AM05 run on NbRh (Pmma) finished: near-Fermi-level density of states (DOS, window half-width ≈ 0.2 eV) = 1.022 states/eV per atom, Fermi-surface average of vF = 3.989 10⁵ m/s
DFT (PBEsol) run on ordered Hf₀.₂₅Zr₀.₇₅C (Pm3̄m), ε_biax = +2.4% in the (110) plane finished: volumetric mass density = 7.957 g/cm3, average nearest-neighbor distance = 2.341 Å, smallest first-neighbour distance of carbon = 2.341 Å, maximum distance from C to its first-shell neighbors = 2.383 Å, lattice strain perpendicular to the (110) planes = -1.218 %
MACE-MPA-0 (machine-learned potential) run on SrHfCo₂Ga₁₀ (Pmmm) finished: lowest optical-branch frequency at the BZ center (negative for an imaginary mode) = 54.99 cm^-1
RPBE run on InP₂N₃ (Cm) finished: V/N = 15.2 Å^3/atom
DFT (PBE) run on TaNb5N6 (P-6m2), -1.2% biaxial strain in the (0001) plane finished: V/N = 10.5 Å^3/atom
r2SCAN meta-GGA run on YInF₆ (P4/mmm), ε_biax = -0.75% in the (110) plane finished: electron band mass = 0.59 m0
HSE06@PBE run on ordered Ba₀.₅Sr₀.₅F₂ (R3̄m) finished: computed minimum direct energy gap = 8.938 eV
DFT (PBEsol) run on Hf2Zr5N7 (C2/m), C2/m order with 38% unlike pairs finished: V/N = 11.7 Å^3/atom
DFT (PBE) run on PbSi6C7 (I-4m2) finished: volumetric mass density = 4.757 g/cm3, average nearest-neighbor distance = 1.930 Å, a-axis lattice constant = 3.177 Å, c-axis lattice parameter = 31.80 Å, average distance from the Pb site to its 4 nearest neighbors = 2.221 Å
DFT (PBEsol) run on ordered In₀.₂₅Ga₀.₂₅Al₀.₅Sb (Cm), -1% uniaxial strain parallel to [001] finished: strain-induced change in total energy = 0.774 meV atom⁻¹, uniaxial normal stress (compression negative) = -0.714 GPa
RPBE run on CoCuAl₆ (P6̄m2), at 2.5 GPa finished: V/N = 14.8 Å^3/atom
DFT (PBEsol) run on HfTaCSi (R3m) finished: formation energy = -0.61 eV/atom
MACE-MPA-0 (machine-learned potential) run on Sn3GeO8 (R-3) finished: V/N = 10.8 Å^3/atom
DFT (PBEsol) run on PbHg₂ZnTe₄ (Pmm2), ε_biax = +0.5% in the (001) plane finished: a-axis lattice constant = 4.550 Å, b = 9.772 Å, c-axis lattice parameter = 6.330 Å, volumetric mass density = 6.987 g/cm3, average nearest-neighbor distance = 2.758 Å, smallest first-neighbour distance of mercury = 2.807 Å
DFT (PBE) run on GeSi5C5Sn (P3m1), -0.5% biaxial strain in the (0001) plane finished: lattice strain perpendicular to the (0001) planes = 0.197 %
DFT (PBEsol) run on In2GaAsSb2 (Pmn21) finished: V/N = 30.4 Å^3/atom